Computed values

At the HISS level, the (100) surface of CaAg4Zn2 (I4/mmm) (10.4 Å film) (remark: doubtful) shows an electronic density of states near the Fermi level (within about 0.2 eV) of 0.364 states/eV per atom.
At the HSEsol level, a (10-11) film of Pd2Cr2C (about 7 Å thick, orientation given in the ordered crystal's axes, with iron in place of the outermost chromium) shows a magnetic moment per atom of 1.06 μ_B/atom.
According to DSH, ZnBeTeS (#8) has a theoretical band-gap energy of 2.70 eV.
At the DFT (LDA) level, a neutral Ge antisite on the Zn site (Ge(Zn)) (site 1 of 2) in Zn3GeSb4 (#121) (calculated in a cell of 32 atoms) shows an electronic density of states near the Fermi level (within about 0.4 eV) of 0.398 states/eV per atom.
According to PBE0, a neutral Sn vacancy (site 2 of 2) in MgZnSn3O8 (Cm) (26-atom cell) has a theoretical energy separation between the highest filled and lowest empty states of 2.075 eV, a total magnetic moment per cell of 4 μB and a maximum site-projected spin moment of 0.848 μB.
At the MACE-MPA-0 (machine-learned potential) level, SrNiSi2 (R-3m) shows an atomic volume of 19.1 Å^3/atom.
At the DFT (PBEsol) level, Ta3NbNi12 (Immm) shows an atomic volume of 11.9 Å^3/atom.
According to DFT (PBEsol), Ca6SeTe5 (#12) has a theoretical minimum vertical band gap of 2.115 eV.
At the DFT (PBEsol) level, a neutral F vacancy defect (Vac(F)) in HCuOF (#14) (calculated in a cell of 32 atoms) shows a total magnetic moment per cell of 1 μB and a maximum site-projected spin moment of 0.594 μB.
According to DFT (LDA), the (110) facet of ordered Hf0.25Zr0.75N (#123) (thickness t = 11.4 Å) (remark: doubtful) has an electronic density of states near the Fermi level (within about 0.2 eV) of 0.318 states/eV per atom.
At the hybrid DFT (HSE06) level, Ge at the Ga position (Ge(Ga)) (next to 2 Ca, 8 Ga and 2 Ir) in Ga4IrCa (#51) (1 of 16 replaced) shows an electronic density of states near the Fermi level (within about 0.4 eV) of 0.161 states/eV per atom.
At the DFT (r2SCAN) level, Au at the Cu position (Au(Cu)) in CdCu2GeTe4 (#121) (with 25% gold) shows a cell parameter a of 6.235 Å, a unit-cell edge length c of 12.09 Å, an average nearest-neighbor distance at the 4-coordinate dopant site of 2.714 Å and a change in cell volume per atom of 2.529 %.